First-principles data

r2SCAN gives tetragonal ZrTiPd(001) surface [P4/nmm] (10.5 Å thick film) an average nearest-neighbor distance of 2.786 angstrom, an extent of the slab's atomic coordinates along the surface normal of 8.381 angstrom and a shortest interatomic distance d_min of 2.729 angstrom.